DFT results

HSE06 on r2SCAN geometries predicts that a Zn atom (bonded to 4 O; 3.00 Å from the defect) at an O vacancy (charge 0; the missing O was bonded to 2 Ga and 1 Zn; nearest metals Ga at 1.6 Å, Ga at 1.8 Å, Zn at 2.5 Å, Zn at 3.0 Å and Zn at 3.4 Å) in Ga-Zn-O in the amorphous phase (Ga:Zn at. ratio 1:5) (remark: such values missed their lab check; a learned potential made the glass) has a quadrupole coupling C_Q of ⁶⁷Zn of -6.7 MHz.